Simulation summary

Q: What does r²SCAN give for NiYSiH (space group P4/nmm, No. 129)?
A: The mass per unit volume is 5.36 g/cm³, the cohesive energy Ec is 4.76 eV/atom and the N(EF) is 0.427 per eV per atom.

Task: estimate the r²SCAN result for Ca3Pr3Mg4Pd12 (space group R3m).
Answer: mass per unit volume 6.98 g/cm³, energy relative to competing phases 24 meV/atom and N(EF) 0.30 per eV per atom

Q: What does r2SCAN+U give for O3-VLiO2?
A: The mass per unit volume is 4.17 g/cm³ and the energy relative to competing phases is -46 meV/atom.
As measured, it has a density of 4.4 g/cm³.

Q: What does r²SCAN give for Ti4Al2CN (space group P-3m1)?
A: The mass per unit volume is 4.19 g/cm³, the energy relative to competing phases is 4 meV/atom, the cohesive energy Ec is 5.83 eV/atom and the N(EF) is 0.52 per eV per atom.
In experiments on Ti2AlC0.5N0.5 (alloy, 211 MAX phase, P63/mmc), the density is 4.2 g/cm³.

Task: estimate the r²SCAN result for the calcium yttrium copper silicide CaY2Cu3Si3 (space group P-6m2, No. 187).
Answer: mass per unit volume 4.75 g/cm³, cohesive energy Ec 4.65 eV/atom and N(EF) 0.296 per eV per atom

Q: What does GGA-PBE give for γ-VH2?
A: The mass per unit volume is 4.72 g/cm³, the cohesive energy Ec is 3.52 eV/atom and the N(EF) is 0.46 per eV per atom.
As measured, VH2 (Fm-3m) has a density of 4.55 g/cm³ and a cohesive energy of 3.42 eV per atom.

Task: estimate the r2SCAN+rVV10 result for the zinc oxide ZnO (space group F-43m, No. 216).
Answer: mass per unit volume 5.78 g/cm³, energy relative to competing phases 9 meV/atom and cohesive energy Ec 3.92 eV/atom
Measurements on ZnO (P63mc) find a density of 5.61 g/cm³ (bulk) and a cohesive energy of 3.78 eV per atom (heats of formation).

Task: estimate the r2SCAN+rVV10 result for ordered Hg0.5Cd0.25Zn0.25S (space group Pmm2, No. 25).
Answer: mass per unit volume 6.18 g/cm³ and cohesive energy Ec 2.62 eV/atom